Calculated properties

rSCAN gives indium bismuthide in P4/nmm a theoretical E_gap of 0.00 eV.
PBE+D4 predicts that a two-dimensional structure of GaSSeTl has a theoretical E_gap of 0.59 eV.
PBE+U predicts that CoFeGeO4 in Pnma has a max. atomic spin moment ms of 3.750 μ_B.
PBEsol gives MoN4NbTi2 in P4/mmm (at 2 GPa) a volume of 9.7 Å³/atom.